Calculated properties

r²SCAN+rVV10 run on Al₃SbTe₂Se (Pc) finished: magnetic moment per atom = 0.0 Bohr magnetons per atom
r2SCAN run on Y₂Bi₁₂RuO₂₄Te (R3) finished: magnetic moment per atom = 0.0 Bohr magnetons per atom
PBEsol run on Hf₃UC₄ (Pm3̄m) finished: magnetic moment per atom = 0.0 Bohr magnetons per atom
r²SCAN+rVV10 run on Y₃O₃SeF (R3̄m) finished: magnetic moment per atom = 0.0 Bohr magnetons per atom